[r2SCAN] In3 Mn1 Pt12 in Im3̄m: net moment = 0.31 μB/atom
[r2SCAN+rVV10] Nb2 Pd1 Se6 in C2/m: net moment = 0.00 μB/atom
[r2SCAN] Al2 Ge2 Tm1 in P3̄m1 (remark: 4f moments left out): net moment = 0.00 μB/atom
[r2SCAN+U] Ni₃Fe₂(HPO₃)₄(SeO₃)₂·2H₂O in P1̄: net moment = 0.00 μB/atom
[r2SCAN] Ga1 Ge2 Sb1 in I4̄2d: net moment = 0.00 μB/atom
[r2SCAN+U] O9 Ti2 V4 in P3̄c1: net moment = 0.00 μB/atom
[r2SCAN+rVV10] Li3Ir2In3 in R3m: net moment = 0.00 μB/atom
[r2SCAN] Co1 Pd5 in Cmmm: net moment = 0.66 μB/atom
[r2SCAN+U] Cu2 Gd1 O8 Sr2 Ta1 in I4/mcm: net moment = 0.00 μB/atom
[r2SCAN+rVV10] Co5 Ga1 Y5 in Cmcm: net moment = 0.00 μB/atom
[r2SCAN] Cl3 Li1 Mn1 in R3̄: net moment = 0.00 μB/atom
[r2SCAN] O1 P2 Zr6 in C2/m: net moment = 0.00 μB/atom